DFT results

S_Si associated with H near the interface between SiO$_{2}$ and Si(001), model 3, 3.7 Å into the Si from interface 1 by TASK (remark: one site in one model; shallow levels aren't counted) -> equilibrium charge state at E$_{F}$ = E$_{VBM}$ of Si 1 e, charge state of lowest formation energy at the Si conduction band minimum 0.00 e